## hydroxyl-terminated wurtzite ZnO(0001) with bridging OH at a surface density of 5.6 nm⁻², surface Zn atom (bonded to 3 O, and to C of the adsorbate; 1.0 Å below the adsorbate-free surface's top heavy atom) beside reacted AlEt3 (split into C4H10Al (on O) and C2H5 (on Zn)), at a coverage of 0.92/nm²
PBEsol ΔSCF on r2SCAN+rVV10 geometries results
remark: its lab check passed, but had no case like this; the slab has an unscreened polarization field; the slab's own field lowers the top's lines by roughly 0.2 eV against the substrate's; other products may be lower
binding energy offset of the zinc 2p3/2 photoemission peak from the substrate's own peak: -0.31 eV